Simulation summary

According to r2SCAN, Si substituting for Mo at the Σ9 (114)[1-10] symmetric tilt grain boundary in bcc Mo (one Si atom per 0.21 nm² of boundary, pulled along its normal at 0 K with the lateral lattice held, 36-site bicrystal 4.5 Å across at its narrowest with boundaries 14 Å apart, strain counted from the clean bicrystal's length, tension positive) (remark: not fully relaxed) has a normal stress σn (ε = 12%) of 17.8 GPa.
According to LAK ΔSCF on r2SCAN geometries, a Ga atom (neighbours O at 1.90, 1.96, 1.98, 2.05, 2.09 and 2.11 Å; nearest metal In at 3.01 Å) in amorphous 4:1:1 indium-gallium-zinc oxide (defect-free, quenched sample 3) (remark: not checked against measurements; a learned potential made the glass) has a XPS chemical shift ΔEb of the Ga 2p level relative to its mean in the defect-free film of -0.08 eV.
At the PBEsol level, a rutile cell of 8 TiO2 formula units in which zirconium replaces 1 of the titanium atoms ((110) film clamped to the lattice of SnO2, space group P1) (remark: not checked against measurements; functionals give different space groups; for one orientation of the dopants) shows a lowest zone-center optical phonon frequency of the 24-atom cell without LO-TO splitting of 56 cm⁻¹ and a Gamma-point frequency of the top optical branch (24-atom cell, nonanalytic term omitted) of 804 cm⁻¹.
According to harmonic transition-state theory on r2SCAN+rVV10//rev-vdW-DF2, the reaction AlCpI* → Al(Cp)* + I* on Al/Ni-terminated NiAl(110) (remark: the same calculation in rev-vdW-DF2 missed its lab check on barriers; no saddle was found on the path) has a log10 k_fwd (s⁻¹) at 200 °C of 13.0, a log10 k_fwd (s⁻¹) at 300 °C of 13.0, a log10 k_fwd (s⁻¹) at 400 °C of 13.1 and a log10 of the site-normalized backward rate constant in s⁻¹ at unit coverages, 300 °C of 6.9.
At the r2SCAN on r2SCAN+rVV10 geometries level, an O atom (in OH; bonded to H, and to C of the surface; accepting an H bond from O, donating an H bond to O) of reacted H2O2 (split into OH (on Si) and CH4O (with CH3 from the slab, with no bond to the surface)) on amorphous SiO2 surface at a coverage of 4.1 Si-CH3 groups per nm² (coverage 0.69 per nm²) (remark: one small patch, and a learned potential made the glass; other products may be lower) shows a ground-state Bader charge of O of -1.20 e, an atoms-in-molecules (AIM) charge on O with the core vacancy present and its charge counted of -0.80 e and a gain in QTAIM electron population of the adsorbate due to the core hole (exaggerates the charge transfer) of 0.32.
According to r2SCAN, a carbon substitutional on silicon (C_Si) in Hf1 Si2 (Cmcm) (the 4c Si site whose nearest neighbor is Si at 2.39 Å) has a relaxation volume in a 216-site supercell of -10.2 Å^3, a separation between the defect atom and its nearest Si neighbour of 2.04 Å, a distance of the C defect atom from the centre of its site of 0.30 Å and a net atomic charge of the C defect atom from Bader analysis of -2.04 e.
At the a collision-limit estimate on ωB97M-V//PBE0-D3(BJ) level, the gas-phase reaction ZrF(OMe)3 → Zr(OMe)3 + F (remark: not checked against measurements) shows a log₁₀ of the upper-bound high-pressure-limit rate coefficient in s⁻¹ at 200 °C of -53.5, a log₁₀ of the upper-bound high-pressure-limit rate coefficient in s⁻¹ at 300 °C of -41.0 and a log₁₀ of the upper-bound high-pressure-limit rate coefficient in s⁻¹ at 400 °C of -32.3.
At the PBEsol level, the Cu vacancy on Al/Cu-terminated D513 Cu2Al3(10-10) (ideal cut, lowest-energy termination) (remark: not checked against measurements; its lowest form is Cu vacancy plus Al on Cu's site plus Cu on Al's site; this ideal face wouldn't be stable in equilibrium) shows an effective formation energy E_f,eff at T = 300 °C, referenced to the stoichiometric bulk of -0.17 eV.
According to r2SCAN+rVV10, polar orthorhombic (Pca21) Hf0.5Zr0.5O2 with La on 6.25% of the cation sites and compensating vacancies on 1.56% of the O sites ((111) film at +3% biaxial strain, one quasi-random Hf15Zr15La2O63 cell, uniform polarization reversal with oxygen crossing the cation planes, through Pbcm) has a mean distance moved by the anions relative to the cations of 0.802 Å and an effective charge of an anion over its travel of -2.03 e.
According to TASK on r2SCAN geometries, InGaZnO4 (R3m) containing 3.1×10²¹ cm⁻³ of Y_In defects (25% of In sites) (crystal with Ga and Zn in separate layers, periodic array of neutral dopants, at the undoped r2SCAN lattice, no spin-orbit coupling) (remark: the same calculation in HSE06 missed its lab check) has a calculated change in Eg with doping (host-like valence edge to host-like conduction edge) of 0.326 eV.
According to r2SCAN ΔSCF, an O atom (neighbours Ga at 1.79 Å (which has 4 O), Ga at 1.80 Å (4 O); 2.88 Å from the defect) at an O vacancy holding one H (charge -1; as H on metal; the missing O was bonded to 1 In, 1 Ga and 1 Zn; nearest metals Zn at 2.0 Å, In at 2.1 Å, Ga at 2.2 Å, Ga at 2.6 Å and Ga at 2.9 Å) in amorphous InGaZnO4 (remark: not checked against measurements; a learned potential made the glass; it may ionize in a larger cell; metals trap two of the electrons, and in HSE06 such forms are almost never as stable as charge +1; without the cell's charged background, about 0.2 eV higher per unit of positive charge) has a XPS chemical shift ΔEb of the O 1s level relative to its mean in the defect-free film of -0.46 eV.
At the RPA+rSE@PBEsol//r2SCAN+rVV10 level, HfCl4 adsorbed on hydroxylated wurtzite ZnO(0001), with 5.6 bridging OH per nm² (coverage 0.92 per nm², intact) (remark: not checked against measurements; the slab has an unscreened polarization field; a bond of the surface opens) shows an energy of adsorption, negative when adsorption is favorable of -3.61 eV.